We ran rev-vdW-DF2 on N–Si bond scission of SiN* to N* + Si* over Ru(10-15) (remark: this method missed its lab check) and found that its activation barrier from the adsorbed reactant is 0.77 eV.
We ran rev-vdW-DF2 on the reaction MoCp(CO)2(NO)* → Mo(CO)2(NO)* + (Cp)* on Mo(110) precovered with 1.7 (Cp) per nm² (1.75 nm² cell) (remark: this method missed its lab check on clean surfaces' barriers; an adsorbed state may be short-lived; it may split as it lands; the barrier may be too high, as the path starts above the reactants' lowest state) and found that its activation barrier from the adsorbed reactant is 2.92 eV.